Task: estimate the r2SCAN on HSE06 geometries result for Ca on Y's site next to Si on Y's site in cubic Y2O3 in Ia-3 (charge -1, spin 1/2, on the Y site with 6 O at a mean 2.28 Å and the Y site with 6 O at a mean 2.28 Å, about C1 symmetry, nucleus: Y with 6 O at 2.20 to 2.66 Å, with the most spin) (remark: hardly checked against measurements for such a metal; this charge is never the stable one; the orbital term is left out, and may be large; the isotropic part lacks core polarization).
Answer: isotropic part of the ⁸⁹Y hyperfine tensor -79.1 MHz and ⁸⁹Y dipolar hyperfine coupling constant T (A∥ = A_iso + 2T) -4.39 MHz